Computed values

Compound & Space group & System & Functional & Work function [eV] \\
\hline
LaNiSiSn(001) surface & Cmcm & 8.6 Å thick film & SOGGA & 3.86 \\
Ag2CuAl & P4mm & (110) surface, 6.4 Å film & DFT (PBEsol) & 4.48 \\
Y2AuAg3 & P4mm & (110) surface, 5.2 Å film & DFT (PBEsol) & 3.47 \\
In₅S₇(110) surface & C2/m & 10.8 Å thick film & r2SCAN meta-GGA & 5.49 \\